Task: estimate the PBE with spin-orbit coupling in second variation result for MnPdP (space group P4/nmm, tetragonal).
Answer: magnetocrystalline anisotropy constant K (PBE) 1.63 MJ/m³, MAE per magnetic atom (PBE) 0.402 meV and GGA-PBE orbital moment μL of the atom with the largest local moment 0.022 Bohr magnetons